Computed values

According to r2SCAN with half a core hole, an O atom (neighbours In at 2.09 Å (which has 5 O), In at 2.12 Å (5 O), In at 2.15 Å (4 O); 2.46 Å from the defect) at an O vacancy (charge 0; the missing O was bonded to 3 In; nearest metals In at 1.7 Å, In at 1.9 Å, In at 2.0 Å, Zn at 3.1 Å and Zn at 3.4 Å) in InGaZnO4 in a low-density amorphous state at 4.75 g/cm³ (1 eV broadening, energies calibrated against the measured ZnO peak) (remark: such values missed their lab check; a learned potential made the glass) has an oxygen K-edge XAS onset (0.25 Mb cross-section threshold) of 530.16 eV, a spectral centroid Ec of the oxygen K-edge absorption in the range 528 to 548 eV of 538.07 eV, an O K-edge XANES peak energy (peak 1 of 4) of 532.0 eV, an absorption peak position E_peak at the O K edge (peak 2 of 4) of 534.6 eV, an oxygen K-edge NEXAFS peak position (3rd peak out of 4) of 538.8 eV and a location of the 4th of 4 maxima in the O K-edge absorption cross-section of 541.0 eV.